Computed values

PtNiCl₆ (#163) / HSE06 hybrid DFT / theoretical smallest direct gap: 3.30 eV / theoretical band gap including spin-orbit coupling: 3.28 eV